- pristine (10-10) surface of wurtzite ZnO, ordered monolayer of the alcohol C10H5F17O (R-OH → RO* + H*, R = 1H,1H,2H,2H-perfluorodecyl, H* on a surface anion), Γ = 2.98 molecules nm⁻², 1/cell: r²SCAN+rVV10 on rev-vdW-DF2 geometries (remark: not checked against measurements; protons moved, so the layer isn't quite the equation's product) average reaction energy per adsorbate (uncoated surface and gas as reference, negative = favourable) -2.23 eV
- unfunctionalized RuO₂(110), ordered monolayer of the thiol C4H10S (R-SH → RS* + H*, R = butyl, H* on a surface anion), Γ = 2.55 molecules nm⁻², 1/cell: BEEF-vdW on rev-vdW-DF2 geometries (remark: not checked against measurements; r2SCAN+rVV10's magnetism here may be an artefact; without spin, though the layer may be magnetic) average reaction energy per adsorbate (uncoated surface and gas as reference, negative = favourable) -2.02 eV
- Al(111) (clean surface), ordered monolayer of the thiol C11H24S (R-SH → RS* + ½ H2, R = undecyl), Γ = 3.63 molecules nm⁻², 1/cell: BEEF-vdW on rev-vdW-DF2 geometries (remark: not checked against measurements; a thicker slab binds a little more weakly) average reaction energy per adsorbate (uncoated surface and gas as reference, negative = favourable) -1.82 eV
- unfunctionalized GaN(10-10), ordered monolayer of the carboxylic acid C7H5F9O2 (R-COOH → RCOO* + H*, R = 1H,1H,2H,2H-perfluorohexyl, H* on a surface anion), Γ = 2.43 molecules nm⁻², 2/cell: r²SCAN+rVV10 on rev-vdW-DF2 geometries (remark: not checked against measurements) average reaction energy per adsorbate (uncoated surface and gas as reference, negative = favourable) -4.29 eV
- bare ZrN(100), ordered monolayer of the carboxylic acid C5H10O2 (R-COOH → RCOO* + ½ H2, R = butyl), 4.77 molecules per nm², 1 per cell: r²SCAN+rVV10 on rev-vdW-DF2 geometries (remark: not checked against measurements) average reaction energy per adsorbate (uncoated surface and gas as reference, negative = favourable) -3.45 eV, substrate work function before coating 2.28 eV
- unfunctionalized RuAl(110), ordered monolayer of the carboxylic acid C13H23F3O2 (R-COOH → RCOO* + ½ H2, R = 12,12,12-trifluorododecyl), Γ = 3.19 molecules nm⁻², 2/cell: BEEF-vdW on rev-vdW-DF2 geometries (remark: not checked against measurements; r2SCAN+rVV10's magnetism here may be an artefact) average reaction energy per adsorbate (uncoated surface and gas as reference, negative = favourable) -1.83 eV, substrate work function before coating 4.91 eV
- Rh(111) (clean surface), ordered monolayer of the amine C18H39N (R-NH2 → RNH2*, R = octadecyl), Γ = 4.02 molecules nm⁻², 1/cell: rev-vdW-DF2 (remark: not checked against measurements) average reaction energy per adsorbate (uncoated surface and gas as reference, negative = favourable) -2.61 eV, reaction energy per unit area relative to the uncoated surface and gas-phase molecules (negative = favorable) -10.5 eV/nm², substrate work function before coating 5.49 eV
- adsorbate-free rutile-type TiO₂(110), ordered monolayer of the alcohol C18H38O (R-OH → RO* + H*, R = octadecyl, H* on a surface anion), Γ = 5.23 molecules nm⁻², 2/cell: rev-vdW-DF2 (remark: not checked against measurements; sensitive to the slab's thickness; not every molecule is bonded to the surface; protons moved, so the layer isn't quite the equation's product) average reaction energy per adsorbate (uncoated surface and gas as reference, negative = favourable) -2.30 eV, reaction energy per unit area relative to the uncoated surface and gas-phase molecules (negative = favorable) -12.0 eV/nm²
- bare Ta(110), ordered monolayer of the phosphonic acid C12H11O3P (R-PO(OH)2 → RPO3H* + ½ H2, R = biphenyl-4-yl), 5.21 molecules per nm², 2 per cell: r²SCAN+rVV10 on rev-vdW-DF2 geometries (remark: not checked against measurements; a proton has passed between the heads, so the equation gives their average form) average reaction energy per adsorbate (uncoated surface and gas as reference, negative = favourable) -3.43 eV
- Ni(111) (clean surface), ordered monolayer of C6H6O (R-OH → RO* + ½ H2, R = phenyl), Γ = 3.85 molecules nm⁻², 2/cell: BEEF-vdW on rev-vdW-DF2 geometries (remark: not checked against measurements; a ring has leant over, and binds through its carbons) average reaction energy per adsorbate (uncoated surface and gas as reference, negative = favourable) -0.37 eV
- Al₂O₃(1-102) (α phase, clean surface), ordered monolayer of the phosphonic acid C10H6F17O3P (R-PO(OH)2 → RPO3H* + H*, R = 1H,1H,2H,2H-perfluorodecyl, H* on a surface anion), Γ = 2.05 molecules nm⁻², 1/cell: optB88-vdW on rev-vdW-DF2 geometries (remark: not checked against measurements) average reaction energy per adsorbate (uncoated surface and gas as reference, negative = favourable) -5.17 eV
- bare (001) face of tetragonal W₂N adopting the β-Mo₂N structure, ordered monolayer of the thiol C4H10S (R-SH → RS* + ½ H2, R = butyl), Γ = 3.64 molecules nm⁻², 2/cell: BEEF-vdW on rev-vdW-DF2 geometries (remark: not checked against measurements; the uncoated surface has a lower, rebuilt form) average reaction energy per adsorbate (uncoated surface and gas as reference, negative = favourable) -2.15 eV
- unfunctionalized TiC(100), ordered monolayer of the amine C12H27N (R-NH2 → RNH2*, R = dodecyl), Γ = 3.57 molecules nm⁻², 1/cell: rev-vdW-DF2 (remark: not checked against measurements) average reaction energy per adsorbate (uncoated surface and gas as reference, negative = favourable) -1.79 eV, reaction energy per unit area relative to the uncoated surface and gas-phase molecules (negative = favorable) -6.4 eV/nm², substrate work function before coating 4.72 eV
- Ir(111) (clean surface), ordered monolayer of the thiol C6H5F9S (R-SH → RS* + ½ H2, R = 1H,1H,2H,2H-perfluorohexyl), Γ = 2.24 molecules nm⁻², 1/cell: r²SCAN+rVV10 on rev-vdW-DF2 geometries (remark: not checked against measurements; a thicker slab probably binds a little more strongly) average reaction energy per adsorbate (uncoated surface and gas as reference, negative = favourable) -2.43 eV
- Co(0001) (clean surface), ordered monolayer of the alkyne C8H6 (R-C≡CH → RCC* + ½ H2, R = phenyl), Γ = 3.17 molecules nm⁻², 1/cell: BEEF-vdW on rev-vdW-DF2 geometries (remark: not checked against measurements) average reaction energy per adsorbate (uncoated surface and gas as reference, negative = favourable) -1.59 eV, substrate work function before coating 5.14 eV
- bare W(110), ordered monolayer of the carboxylic acid C7H5F9O2 (R-COOH → RCOO* + ½ H2, R = 1H,1H,2H,2H-perfluorohexyl), 2.36 molecules per nm², 1 per cell: r²SCAN+rVV10 on rev-vdW-DF2 geometries (remark: not checked against measurements; a carboxylate has bent over, and binds through its carbon too) average reaction energy per adsorbate (uncoated surface and gas as reference, negative = favourable) -2.96 eV
- unfunctionalized TiN(100), ordered monolayer of C6H6O (R-OH → RO* + ½ H2, R = phenyl), Γ = 3.2 molecules nm⁻², 2/cell: r²SCAN+rVV10 on rev-vdW-DF2 geometries (remark: not checked against measurements; a ring has leant over, and binds through its carbons) average reaction energy per adsorbate (uncoated surface and gas as reference, negative = favourable) -2.06 eV
- Pt(111) (clean surface), ordered monolayer of the amine C6H7N (R-NH2 → RNH2*, R = phenyl), Γ = 4.28 molecules nm⁻², 2/cell: rev-vdW-DF2 (remark: not checked against measurements; not every molecule is bonded to the surface) average reaction energy per adsorbate (uncoated surface and gas as reference, negative = favourable) -1.19 eV, reaction energy per unit area relative to the uncoated surface and gas-phase molecules (negative = favorable) -5.1 eV/nm²
- clean θ-TaN(0001) (Ta-terminated), ordered monolayer of the thiol C12H26S (R-SH → RS* + ½ H2, R = dodecyl), Γ = 3.84 molecules nm⁻², 2/cell: optB88-vdW on rev-vdW-DF2 geometries (remark: not checked against measurements; the uncoated surface has a lower, rebuilt form) average reaction energy per adsorbate (uncoated surface and gas as reference, negative = favourable) -4.21 eV
- bare WC(0001), ending in W, ordered monolayer of the thiol C12H26S (R-SH → RS* + ½ H2, R = dodecyl), Γ = 3.9 molecules nm⁻², 2/cell: rev-vdW-DF2 (remark: not checked against measurements) average reaction energy per adsorbate (uncoated surface and gas as reference, negative = favourable) -3.53 eV, reaction energy per unit area relative to the uncoated surface and gas-phase molecules (negative = favorable) -13.8 eV/nm², substrate work function before coating 5.13 eV
- bare rutile SnO2(110), ordered monolayer of the alcohol C12H26O (R-OH → RO* + H*, R = dodecyl, H* on a surface anion), 2.33 molecules per nm², 1 per cell: rev-vdW-DF2 (remark: not checked against measurements; sensitive to the slab's thickness) average reaction energy per adsorbate (uncoated surface and gas as reference, negative = favourable) -2.74 eV, reaction energy per unit area relative to the uncoated surface and gas-phase molecules (negative = favorable) -6.4 eV/nm²
- diamond(111) fully terminated by H, one H per top-layer C atom, ordered monolayer of the alkene C20H40 (C-H* + R-CH=CH2 → C-CH2CH2R*, R = octadecyl), Γ = 5.21 molecules nm⁻², 2/cell: optB88-vdW on rev-vdW-DF2 geometries (remark: not checked against measurements) average reaction energy per adsorbate (uncoated surface and gas as reference, negative = favourable) -2.45 eV
- bare monoclinic ZrO₂(-111) substrate, ordered monolayer of the alcohol C10H5F17O (R-OH → RO* + H*, R = 1H,1H,2H,2H-perfluorodecyl, H* on a surface anion), Γ = 2.25 molecules nm⁻², 1/cell: BEEF-vdW on rev-vdW-DF2 geometries (remark: not checked against measurements) average reaction energy per adsorbate (uncoated surface and gas as reference, negative = favourable) -1.86 eV
- Mo(110) (clean surface), ordered monolayer of the thiol C11H25NS (R-SH → RS* + ½ H2, R = 11-aminoundecyl), Γ = 4.77 molecules nm⁻², 1/cell: r²SCAN+rVV10 on rev-vdW-DF2 geometries (remark: not checked against measurements) average reaction energy per adsorbate (uncoated surface and gas as reference, negative = favourable) -3.60 eV, substrate work function before coating 4.76 eV
- adsorbate-free rutile-type GeO₂(110), ordered monolayer of the alcohol C8H18O (R-OH → RO* + H*, R = octyl, H* on a surface anion), Γ = 4.2 molecules nm⁻², 3/cell: optB88-vdW on rev-vdW-DF2 geometries (remark: not checked against measurements; sensitive to the slab's thickness; protons moved, so the layer isn't quite the equation's product) average reaction energy per adsorbate (uncoated surface and gas as reference, negative = favourable) -2.21 eV
- Au(111) (clean surface), ordered monolayer of the alcohol C12H26O (R-OH → RO* + ½ H2, R = dodecyl), Γ = 4.58 molecules nm⁻², 1/cell: rev-vdW-DF2 (remark: not checked against measurements; without the herringbone reconstruction) average reaction energy per adsorbate (uncoated surface and gas as reference, negative = favourable) -0.13 eV, reaction energy per unit area relative to the uncoated surface and gas-phase molecules (negative = favorable) -0.6 eV/nm², substrate work function before coating 5.44 eV
- Ru(0001) (clean surface), ordered monolayer of the thiol C18H38S (R-SH → RS* + ½ H2, R = octadecyl), Γ = 4.54 molecules nm⁻², 2/cell: rev-vdW-DF2 (remark: not checked against measurements) average reaction energy per adsorbate (uncoated surface and gas as reference, negative = favourable) -3.65 eV, reaction energy per unit area relative to the uncoated surface and gas-phase molecules (negative = favorable) -16.6 eV/nm², substrate work function before coating 5.37 eV
- unfunctionalized AlN(10-10), ordered monolayer of the phosphonic acid C10H6F17O3P (R-PO(OH)2 → RPO3H* + H*, R = 1H,1H,2H,2H-perfluorodecyl, H* on a surface anion), Γ = 2.59 molecules nm⁻², 2/cell: BEEF-vdW on rev-vdW-DF2 geometries (remark: not checked against measurements; protons moved, so the layer isn't quite the equation's product) average reaction energy per adsorbate (uncoated surface and gas as reference, negative = favourable) -6.90 eV
- bare tetragonal SrTiO3(001), SrO-ended, ordered monolayer of the amine C8H19N (R-NH2 → RNH2*, R = octyl), 4.95 molecules per nm², 3 per cell: optB88-vdW on rev-vdW-DF2 geometries (remark: not checked against measurements) average reaction energy per adsorbate (uncoated surface and gas as reference, negative = favourable) -1.66 eV
- bare Nb(110), ordered monolayer of the phosphonic acid C4H11O3P (R-PO(OH)2 → RPO3H* + ½ H2, R = butyl), 3.72 molecules per nm², 2 per cell: BEEF-vdW on rev-vdW-DF2 geometries (remark: not checked against measurements) average reaction energy per adsorbate (uncoated surface and gas as reference, negative = favourable) -2.90 eV, substrate work function before coating 4.68 eV
- H/Ge(100)-(2×1) (1 H on each dimer atom), ordered monolayer of the alkene C8H3F5 (Ge-H* + R-CH=CH2 → Ge-CH2CH2R*, R = pentafluorophenyl), Γ = 3.13 molecules nm⁻², 2/cell: r²SCAN+rVV10 on rev-vdW-DF2 geometries (remark: not checked against measurements) average reaction energy per adsorbate (uncoated surface and gas as reference, negative = favourable) -1.74 eV
- unfunctionalized NiAl(110), ordered monolayer of the thiol C11H22S (R-SH → RS* + ½ H2, R = undec-10-enyl), Γ = 3.46 molecules nm⁻², 2/cell: optB88-vdW on rev-vdW-DF2 geometries (remark: not checked against measurements) average reaction energy per adsorbate (uncoated surface and gas as reference, negative = favourable) -2.30 eV